Calculated properties

Compound & Symmetry & Method & Remark & Result \\
\hline
KIrS$_{2}$(0001) surface & P-3m1 & DFT-r2SCAN & may be polar & surface energy 1.2 J m⁻² \\
MgZn$_{2}$BeS$_{4}$ & Pc & r²SCAN, averaged at 300 K, over all directions & - & avg. m$_{h}$* 1.17 m₀ \\
LaCu7In6O14 & R-3 & DFT-HSE06 & - & computed electronic band gap 2.0 eV \\
K2MgBeP2 & Ibam & DFT-r2SCAN & - & ΔE$_{f}$ -0.6 eV/atom \\